Simulation summary

rhombohedral C$_{5}$GeSi$_{4}$ [R3m] was studied in DFT (PBE), where its lattice constant a equals 3.131 Å and its lattice constant c equals 38.47 Å.

Si-site B (site 3 of 3) in monoclinic Ge$_{4}$Si$_{3}$Sn [C2] (1 in 12) was studied in DFT (PBEsol), where its lattice constant a equals 7.952 Å, its lattice constant b equals 22.50 Å, its lattice constant c equals 5.603 Å, its mean distance from the doped site to its 4 nearest neighbours equals 2.120 Å and its change in volume per atom equals -2.708 %.